Task: estimate the DFT-r2SCAN result for ZrBa3O5 [Pnma, #62].
Answer: enthalpy of formation -3.12 eV atom⁻¹

Q: What does DFT-r2SCAN give for the (0001) facet of CoFe4Nb2Zr [R3m, #160]?
A: The γ_surf is 2.49 J m-2.

Q: What does r2SCAN+rVV10 give for BaGeO6S [P-1, #2]?
A: The calculated minimum vertical gap between the valence and conduction bands is 3.99 eV.

Task: estimate the DFT-r2SCAN result for Fe16Ti4Hf3Sb [P-43m, #215].
Answer: shear modulus G 89 GPa and E-modulus 223 GPa

Q: What does DFT-r2SCAN give for MnFe2N3 [Imm2]?
A: The average volume per atom is 10.8 Å³ per atom.

Task: estimate the DFT-r2SCAN result for Mo3CaP [P4/nmm, #129].
Answer: mass density 6.73 g/cm³, decomposition energy (negative if stable) 165 meV atom⁻¹, crystal binding energy relative to isolated atoms 4.85 eV atom⁻¹ and density of states at the Fermi level 0.49 per eV per atom

Task: estimate the DFT-r2SCAN result for NbAgSrO4 [C2/c, #15].
Answer: mass density 5.20 g/cm³, decomposition energy (negative if stable) 71 meV atom⁻¹ and crystal binding energy relative to isolated atoms 5.68 eV atom⁻¹

Q: What does DFT-r2SCAN give for V8CuO20 [Amm2, #38]?
A: The average volume per atom is 12.5 Å³ per atom.

Task: estimate the r2SCAN+rVV10 result for HgBa2As2 [Ibam, #72].
Answer: magnetic moment per atom 0.00 Bohr magnetons per atom

Task: estimate the DFT-r2SCAN result for In3C2 [P2_1/m, #11].
Answer: magnetic moment per atom 0.00 Bohr magnetons per atom

Task: estimate the r2SCAN+rVV10 result for PtTi3P2 [Pmma, #51].
Answer: enthalpy of formation -1.14 eV atom⁻¹

Task: estimate the r2SCAN+U result for the (100) facet of Ba2Fe3O8 [C2, #5] (remark: perhaps lowered by a distortion).
Answer: γ_surf 0.68 J m-2